| crystal | symmetry | system | functional | remark | result |
|---|---|---|---|---|---|
| In2PAs | P-4m2 | +0.75% biaxial strain in the (001) plane | GGA-PBEsol | - | strain energy Es 0.602 meV/atom; mean in-plane stress σ∥ (positive = tensile) 0.595 GPa |
| Hf3 S6 Se2 Sn1 | - | sheet, +1.5% in-plane biaxial strain | MACE-MPA-0+D3(BJ) (machine-learned potential) | - | strain energy Es 4.623 meV/atom; average in-plane stress σ2D (+ tensile, − compressive) 1.192 N/m |
| Pb2 Se2 Sn1 Te1 | #107 | uniaxially strained by -1.5% along [100] | GGA-PBEsol | - | strain energy Es 1.124 meV/atom; uniaxial stress (tension positive) -0.795 GPa |
| TaW3Mo2 | Amm2 | +4.5% shear strain between [100] and [001] | PET-OMat-S (machine-learned potential) | - | strain energy Es 10.50 meV/atom; shear stress τ 4.694 GPa |
| Pb3 Se4 Sn1 | #65 | -0.75% (001) biaxial strain | CHGNet 0.3.0 (machine-learned potential) | - | strain energy Es 0.240 meV/atom; mean in-plane stress σ∥ (positive = tensile) -0.174 GPa |
| Al4 Os1 Ru1 | #12 | +1.2% [010]/[100] shear strain | PET-MAD-S 1.6 (machine-learned potential) | - | strain energy Es 0.928 meV/atom; shear stress τ 1.867 GPa |
| Sb2Se3 | Pnma | -2% biaxial strain in the (100) plane | PET-OMAD-S+D3(BJ) (machine-learned potential) | - | strain energy Es 5.793 meV/atom; mean in-plane stress σ∥ (positive = tensile) -1.930 GPa |
| brookite TiO2 | Pbca | +1.8% shear strain between [010] and [001] | SevenNet-l3i5+D3(BJ) (machine-learned potential) | - | strain energy Es 0.764 meV/atom; shear stress τ 1.259 GPa |
| Nb1 Sb1 Te4 | - | sheet, uniaxial strain of +3% in the sheet plane, transverse to the shortest primitive vector | GGA-PBEsol | doubtful | strain energy Es 3.802 meV/atom |
| S2 Se4 Sn3 | - | sheet, -0.8% in-plane biaxial strain | PET-MAD-S 1.6+D3(BJ) (machine-learned potential) | - | strain energy Es 1.512 meV/atom; average in-plane stress σ2D (+ tensile, − compressive) -0.750 N/m |
| Co1 Ni4 Si10 | #166 | uniaxial strain ∥ [0001]: +1.5%, transverse dimensions constant | SevenNet-0 (machine-learned potential) | - | strain energy Es 1.708 meV/atom; uniaxial stress (tension positive) 2.735 GPa |
| ZrNbW2N4 | Pmm2 | -0.5% biaxial strain in the (001) plane | PET-OMat-S (machine-learned potential) | - | strain energy Es 0.964 meV/atom; mean in-plane stress σ∥ (positive = tensile) -2.878 GPa |